At the r2SCAN+D3(BJ)-ATM level, AlGaS3 (space group Cc) (remark: doubtful: it includes the strain energy of another functional's geometry) shows a mixing energy relative to Ga2S3 and Al2S3 in the Cc structure of 2.316 meV atom⁻¹.
At the r2SCAN+D3(BJ)-ATM level, ordered Al1.5Ga0.5S3 (space group P1) (remark: doubtful: it includes the strain energy of another functional's geometry) shows a mixing energy relative to Ga2S3 and Al2S3 in the Cc structure of 1.669 meV atom⁻¹.